Simulation summary

Compound, Symmetry, Theory, Result
RhTi6S12, "C2/m, no. 12", r2SCAN, imaginary part of the interband dielectric function at 3 eV 7.3; imaginary part of the interband dielectric function at 5 eV 8.8
Sr2Cu5Ga4, "Fmmm, no. 69", r2SCAN, imaginary part of the interband dielectric function at 0.5 eV 49; imaginary part of the interband dielectric function at 0.75 eV 32; imaginary part of the interband dielectric function at 1 eV 29; imaginary part of the interband dielectric function at 1.25 eV 38; imaginary part of the interband dielectric function at 1.5 eV 26; imaginary part of the interband dielectric function at 2 eV 17
Pd6Au5As, "Immm, no. 71", r2SCAN, imaginary part of the interband dielectric function at 0.5 eV 57; imaginary part of the interband dielectric function at 0.75 eV 55; imaginary part of the interband dielectric function at 1 eV 39; imaginary part of the interband dielectric function at 1.25 eV 34; imaginary part of the interband dielectric function at 1.5 eV 29; imaginary part of the interband dielectric function at 2 eV 17
Pr3Si2, "P4/mbm, no. 127", r2SCAN, imaginary part of the interband dielectric function at 3 eV 11; imaginary part of the interband dielectric function at 5 eV 10
Rh4Pt3Zn, "C2/m, no. 12", r2SCAN, imaginary part of the interband dielectric function at 3 eV 14; imaginary part of the interband dielectric function at 5 eV 5.3
Sc2MnNi9, P4/mmm, r2SCAN, imaginary part of the interband dielectric function at 0.5 eV 40; imaginary part of the interband dielectric function at 0.75 eV 37; imaginary part of the interband dielectric function at 1 eV 40; imaginary part of the interband dielectric function at 1.25 eV 37; imaginary part of the interband dielectric function at 1.5 eV 26; imaginary part of the interband dielectric function at 2 eV 31
LiCaHg, "Cmcm, no. 63", r2SCAN, imaginary part of the interband dielectric function at 3 eV 2.6; imaginary part of the interband dielectric function at 5 eV 2.6
Sr2MgAl3Ge4, "P-4m2, no. 115", r2SCAN, imaginary part of the interband dielectric function at 0.5 eV 27; imaginary part of the interband dielectric function at 0.75 eV 12; imaginary part of the interband dielectric function at 1 eV 8.0; imaginary part of the interband dielectric function at 1.25 eV 9.2; imaginary part of the interband dielectric function at 1.5 eV 8.8; imaginary part of the interband dielectric function at 2 eV 14
TaVGe, "P4/nmm, no. 129", r2SCAN, imaginary part of the interband dielectric function at 3 eV 18; imaginary part of the interband dielectric function at 5 eV 8.4
Sr3PdAs4, "Immm, no. 71", r2SCAN+rVV10, imaginary part of the interband dielectric function at 3 eV 11; imaginary part of the interband dielectric function at 5 eV 6.9
Ca5Mg2Ni2, "Cmce, no. 64", r2SCAN, imaginary part of the interband dielectric function at 3 eV 6.4; imaginary part of the interband dielectric function at 5 eV 1.7
Sb8Se3, "R-3m, no. 166", r2SCAN+rVV10, imaginary part of the interband dielectric function at 3 eV 22; imaginary part of the interband dielectric function at 5 eV 4.8
Ru2ZnSn, "Fm-3m, no. 225", r2SCAN, imaginary part of the interband dielectric function at 0.5 eV 30; imaginary part of the interband dielectric function at 0.75 eV 12; imaginary part of the interband dielectric function at 1 eV 4.5; imaginary part of the interband dielectric function at 1.25 eV 2.7; imaginary part of the interband dielectric function at 1.5 eV 3.1; imaginary part of the interband dielectric function at 2 eV 9.5
CaAuZn3, Cmcm, r2SCAN, imaginary part of the interband dielectric function at 0.5 eV 102; imaginary part of the interband dielectric function at 0.75 eV 47; imaginary part of the interband dielectric function at 1 eV 36; imaginary part of the interband dielectric function at 1.25 eV 20; imaginary part of the interband dielectric function at 1.5 eV 18; imaginary part of the interband dielectric function at 2 eV 13
PtAu2Sn4, C2/m, r2SCAN, imaginary part of the interband dielectric function at 3 eV 12; imaginary part of the interband dielectric function at 5 eV 4.9
La2PdCu4Ga3, "P-4m2, no. 115", r2SCAN, imaginary part of the interband dielectric function at 3 eV 7.8; imaginary part of the interband dielectric function at 5 eV 7.0
Ag7Te, Fm-3m, r2SCAN, imaginary part of the interband dielectric function at 3 eV 7.0; imaginary part of the interband dielectric function at 5 eV 3.6
Pd7ZnAs2, "I4/mmm, no. 139", r2SCAN, imaginary part of the interband dielectric function at 0.5 eV 70; imaginary part of the interband dielectric function at 0.75 eV 41; imaginary part of the interband dielectric function at 1 eV 26; imaginary part of the interband dielectric function at 1.25 eV 28; imaginary part of the interband dielectric function at 1.5 eV 29; imaginary part of the interband dielectric function at 2 eV 16
Ca3Au3Ga8, "C2/m, no. 12", r2SCAN, imaginary part of the interband dielectric function at 3 eV 14; imaginary part of the interband dielectric function at 5 eV 5.4
La5Sb4Te, Immm, r2SCAN+rVV10, imaginary part of the interband dielectric function at 0.5 eV 0.89; imaginary part of the interband dielectric function at 0.75 eV 0.30; imaginary part of the interband dielectric function at 1 eV 0.34; imaginary part of the interband dielectric function at 1.25 eV 2.1; imaginary part of the interband dielectric function at 1.5 eV 6.6; imaginary part of the interband dielectric function at 2 eV 8.9
Y2Au8Ga, "Immm, no. 71", r2SCAN, imaginary part of the interband dielectric function at 0.5 eV 52; imaginary part of the interband dielectric function at 0.75 eV 41; imaginary part of the interband dielectric function at 1 eV 41; imaginary part of the interband dielectric function at 1.25 eV 38; imaginary part of the interband dielectric function at 1.5 eV 26; imaginary part of the interband dielectric function at 2 eV 18
Pd5AuBi, "P4/mmm, no. 123", r2SCAN, imaginary part of the interband dielectric function at 3 eV 11; imaginary part of the interband dielectric function at 5 eV 5.0
ZrNi4Au, "F-43m, no. 216", r2SCAN, imaginary part of the interband dielectric function at 0.5 eV 51; imaginary part of the interband dielectric function at 0.75 eV 74; imaginary part of the interband dielectric function at 1 eV 60; imaginary part of the interband dielectric function at 1.25 eV 50; imaginary part of the interband dielectric function at 1.5 eV 40; imaginary part of the interband dielectric function at 2 eV 23
La2Au17, "R-3m, no. 166", r2SCAN, imaginary part of the interband dielectric function at 3 eV 10; imaginary part of the interband dielectric function at 5 eV 5.5